Calculated properties

Compound, Space group, Functional, Remark, Mixing enthalpy with respect to P42/mnm HfO2 and P42/mnm SiO2 [meV atom⁻¹]
HfSiO4, I41md, WC, doubtful: it includes the strain energy of another functional's geometry, 161.1